r2SCAN run on CaFe2O4 (space group R-3m) finished: density ρ = 4.15 g/cc, energy above the lowest-energy combination of other phases = 63 meV atom⁻¹, cohesive energy E_c = 5.35 eV/atom; vs experiment: CaFe2O4 (Pnma): density = 4.68 g/cm³
r2SCAN run on hexagonal Mg₃SbN (space group P6₃/mmc, No. 194) finished: density ρ = 4.14 g/cc, energy above the lowest-energy combination of other phases = 10 meV atom⁻¹, cohesive energy E_c = 3.24 eV/atom
r2SCAN run on GaAlBN3 (space group P1) finished: density ρ = 4.14 g/cc, energy above the lowest-energy combination of other phases = 51 meV atom⁻¹, cohesive energy E_c = 5.67 eV/atom
r²SCAN+U run on monoclinic ScFe₃O₆ (space group Cm, No. 8) finished: density ρ = 4.41 g/cc, energy above the lowest-energy combination of other phases = 57 meV atom⁻¹
r2SCAN run on rhombohedral Mo₂Ni₃N₄ (space group R3̄m, No. 166) finished: density ρ = 8.12 g/cc, energy above the lowest-energy combination of other phases = 119 meV atom⁻¹, cohesive energy E_c = 5.10 eV/atom, total density of states (TDOS) at E_F = 0.13 per eV per atom
r2SCAN run on Fe4CoPd6Pt7 (space group Amm2) finished: density ρ = 14.65 g/cc, energy above the lowest-energy combination of other phases = 5 meV atom⁻¹, total density of states (TDOS) at E_F = 0.56 per eV per atom
r2SCAN run on tetragonal Ga₂YLaO₆ (space group P4/mmm, No. 123) finished: density ρ = 6.82 g/cc, energy above the lowest-energy combination of other phases = 172 meV atom⁻¹, cohesive energy E_c = 5.91 eV/atom
r2SCAN run on hexagonal BaH₂ (space group P6₃/mmc, No. 194) finished: density ρ = 4.52 g/cc, energy above the lowest-energy combination of other phases = 20 meV atom⁻¹, cohesive energy E_c = 2.85 eV/atom; vs experiment: BaH2 (Pnma): density = 4.21 g/cm³ (273 K, printed as specific gravity)
r2SCAN run on monoclinic MgB₁₂H₉ (space group C2/m, No. 12) finished: density ρ = 1.35 g/cc, energy above the lowest-energy combination of other phases = 13 meV atom⁻¹, cohesive energy E_c = 4.67 eV/atom
r2SCAN run on Ti2Co3RhSn2 (space group Pn-3m) finished: density ρ = 8.78 g/cc, energy above the lowest-energy combination of other phases = 18 meV atom⁻¹, cohesive energy E_c = 4.90 eV/atom, total density of states (TDOS) at E_F = 0.21 per eV per atom
r²SCAN+U+rVV10 run on MnFeO2(OH) (space group Cmc21) finished: density ρ = 4.45 g/cc, energy above the lowest-energy combination of other phases = 23 meV atom⁻¹
r2SCAN run on tetragonal Sn₇Fe₅ (space group I4mm, No. 107) finished: density ρ = 7.88 g/cc, energy above the lowest-energy combination of other phases = 156 meV atom⁻¹, cohesive energy E_c = 3.69 eV/atom, total density of states (TDOS) at E_F = 0.51 per eV per atom
r2SCAN run on monoclinic PdCoCrSrP₃ (space group Pc, No. 7) finished: density ρ = 5.59 g/cc, energy above the lowest-energy combination of other phases = 94 meV atom⁻¹, cohesive energy E_c = 4.17 eV/atom, total density of states (TDOS) at E_F = 0.38 per eV per atom
r²SCAN+U run on tetragonal VAg₂CaO₄ (space group P4₂/mcm, No. 132) finished: density ρ = 4.79 g/cc, energy above the lowest-energy combination of other phases = 313 meV atom⁻¹, total density of states (TDOS) at E_F = 0.17 per eV per atom
r²SCAN+U+rVV10 run on triclinic CoYSbO₆ (space group P1̄, No. 2) finished: density ρ = 6.13 g/cc
r2SCAN run on hexagonal WN₂ (space group P6̄m2, No. 187) finished: density ρ = 12.32 g/cc, cohesive energy E_c = 6.21 eV/atom; vs experiment: WN2 (hexagonal): density = 7700 kg/m³